{"compound": "one Cr atom on free-standing monolayer 1H-WSe2 with O in place of one Se of the upper face", "system": "where it lands from below", "method": "r2SCAN+rVV10", "Bader charge on the Cr atom [e]": 0.47, "Hirshfeld magnetic moment of Cr [μB]": 5.00, "net magnetic moment (spin) [μB]": 6, "nearest-neighbor Cr–Se distance [Å]": 2.63}
{"compound": "one Cr atom on a free-standing GaS monolayer missing one S atom from its upper face", "system": "as adsorbed, bottom-side approach", "method": "r2SCAN+rVV10", "Bader charge on the Cr atom [e]": 0.86, "Hirshfeld magnetic moment of Cr [μB]": 4.52, "net magnetic moment (spin) [μB]": 4, "nearest-neighbor Cr–S distance [Å]": 2.47}
{"compound": "Ag", "space_group": "Fm-3m", "system": "Cr on Ag's site at the coherent twin boundary on (111)", "method": "DFT (r2SCAN)", "chromium Bader net charge at the nearest site to the fault plane [e]": 0.74, "shortest interatomic distance from Cr at the site adjacent to the fault plane (closest site) [Å]": 2.895, "chromium Bader net charge away from the fault (bulk-like site) [e]": 0.74, "distance between Cr and its closest neighboring atom, far from the fault [Å]": 2.896, "defect relaxation volume away from the fault, in the bulk-like region [Å3]": -0.6}
{"compound": "1H-NbS2 monolayer, free-standing, with one top-side S point vacancy and one Cr atom", "system": "as adsorbed, bottom-side approach", "method": "rev-vdW-DF2", "Bader charge on the Cr atom [e]": 0.90, "nearest-neighbor Cr–S distance [Å]": 2.19, "nearest-neighbor Cr–Nb distance [Å]": 2.86}